Simulation summary

Q: What does LDA give for a neutral Co-on-Pt antisite (site 4 of 4) in CoPt4Ni3Si8 [Pm] (32-atom cell, from the pure elements) (remark: doubtful: it includes the strain energy of another functional's geometry)?
A: The formation energy is 0.29 eV.

Task: estimate the r2SCAN+D3(BJ) result for a neutral tin vacancy in Ca₃SnF₂ [Cmcm, No. 63] (24-site supercell, all Δμ = 0 relative to the elemental phases).
Answer: formation energy 4.16 eV

Q: What does optB88-vdW give for a neutral Cu interstitial in wurtzite ZnS [P63mc] (36-atom cell, S-rich) (remark: doubtful: it includes the strain energy of another functional's geometry)?
A: The formation energy is 3.22 eV.

Task: estimate the MS2 result for a neutral He interstitial in BeO [P63/m] (36-atom cell, Be-rich) (remark: doubtful: it includes the strain energy of another functional's geometry).
Answer: formation energy 0.34 eV

Q: What does HSE06 give for neutral calcium on the strontium site (site 3 of 5) in Sr₁₄CaMg [P4/mmm, No. 123] (32-site supercell, all Δμ = 0 relative to the elemental phases) (remark: doubtful: it includes the strain energy of another functional's geometry)?
A: The formation energy is 0.00 eV.

Q: What does PBEsol give for a neutral Se-on-Pb antisite in PbCd3SSe3 [Pmm2] (32-atom cell, from the pure elements)?
A: The formation energy is 1.13 eV.

Q: What does MS-PBEl give for a neutral Au vacancy in VAu [P4/nmm] (32-atom cell, V-rich) (remark: doubtful: it includes the strain energy of another functional's geometry)?
A: The formation energy is 1.63 eV.

Task: estimate the LDA result for neutral rhenium on the niobium site (site 2 of 2) in Nb₂WReSe₈ [Pmm2, No. 25] (24-site supercell, all Δμ = 0 relative to the elemental phases) (remark: doubtful: it includes the strain energy of another functional's geometry).
Answer: formation energy 1.03 eV

Task: estimate the LDA result for a neutral titanium vacancy in Ti₃Pd₄ [R-3, No. 148] (Pd-rich case, periodic cell with 28 atoms) (remark: doubtful: it includes the strain energy of another functional's geometry).
Answer: formation energy 0.86 eV

Task: estimate the r2SCAN result for neutral ruthenium on the molybdenum site in WMoRuIr [Pmmm, No. 47] (32-site supercell, all Δμ = 0 relative to the elemental phases).
Answer: formation energy 0.01 eV

Q: What does LDA give for a neutral native aluminum interstitial in In₄AlP₄Sb [Cm, No. 8] (30-site supercell, all Δμ = 0 relative to the elemental phases) (remark: doubtful: it includes the strain energy of another functional's geometry)?
A: The formation energy is 1.91 eV.

Q: What does r2SCAN give for a neutral native calcium interstitial in SrCaNI [R3m, No. 160] (28-site supercell, all Δμ = 0 relative to the elemental phases)?
A: The formation energy is 4.31 eV.